Task: estimate the DFT-PBEsol result for CsUAuTe3 (Cmcm).
Answer: ΔEf -0.65 eV per atom

Task: estimate the DFT-PBEsol result for Ti2MoSi2 (P4/mbm).
Answer: ΔEf -0.79 eV per atom

Q: What does DFT-r2SCAN give for NbGe7C8 (P3m1)?
A: The ΔEf is 0.32 eV per atom.

Q: What does rev-vdW-DF2 give for Sn2Ta2SSe7 (P3m1)?
A: The ΔEf is -0.55 eV per atom.

Q: What does DFT-PBEsol give for In3Al2As2Sb3 (Cm)?
A: The ΔEf is -0.15 eV per atom.

Task: estimate the LAK result for Y3ZrO (Pm-3m).
Answer: ΔEf -1.12 eV per atom

Task: estimate the PET-OMat-S (machine-learned potential) result for Y2AgZn4Ga3 (P-4m2).
Answer: ΔEf -0.40 eV per atom

Q: What does RPA@r2SCAN give for V3Al (Cmcm)?
A: The ΔEf is -0.18 eV per atom.

Task: estimate the MACE-MPA-0 (machine-learned potential) result for La2Mn4RhB4 (Fmmm) (remark: doubtful: it relaxed to a cell whose proportions differ from the given one's by over 8%).
Answer: ΔEf -0.33 eV per atom

Task: estimate the DFT (LDA) result for HfTi2Mo2N5 (R-3m) (remark: doubtful: it includes the strain energy of another functional's geometry).
Answer: ΔEf -1.50 eV per atom

Task: estimate the PET-OMAD-S (machine-learned potential) result for PbAg2SnS4 (I222) (remark: doubtful: it relaxed to a cell whose proportions differ from the given one's by over 8%).
Answer: ΔEf -0.30 eV per atom

Q: What does AM05 give for YGe3 (Cmcm) (remark: doubtful: it includes the strain energy of another functional's geometry)?
A: The ΔEf is -0.52 eV per atom.

Q: What does DFT-PBEsol give for ordered In0.5Ga0.5As (Cmmm)?
A: The ΔEf is 0.15 eV per atom.

Q: What does DFT-r2SCAN give for GeBi2S2Te2 (Imm2)?
A: The ΔEf is -0.16 eV per atom.

Task: estimate the DFT-PBEsol result for Sr4PdAg3 (R-3m).
Answer: ΔEf -0.29 eV per atom

Task: estimate the PET-MAD-S 1.6 (machine-learned potential) result for SrB2S4 (Cccm).
Answer: ΔEf -1.17 eV per atom